Calculated properties

gas-phase reaction Ru(EtCp)2 + H2 → Ru(EtCp)H + EtCpH by transition-state theory on CCSD(T)//PBE0-D3(BJ) (remark: not checked against measurements; the saddle lies below the separated products; oxidative addition wasn't searched) → log10(k_obs/s⁻¹) under pseudo-first-order conditions, 100 Pa co-reactant, 200 °C -29.2, log10(k_obs/s⁻¹) under pseudo-first-order conditions, 100 Pa co-reactant, 300 °C -22.0, log10(k_obs/s⁻¹) under pseudo-first-order conditions, 100 Pa co-reactant, 400 °C -17.8
beta-Si3N4 in P63/m, Ta on Si's site, net spin 1 μB at charge 0 and 0 μB at charge -1 by DD-r2SCAN (remark: the spin is unsure; a lower electronic state was found; such values missed their lab check) → full width at half maximum of the emission band at 0 K for electron capture at charge 0 0.51 eV, emission FWHM at 0 K for hole capture in charge state -1 0.63 eV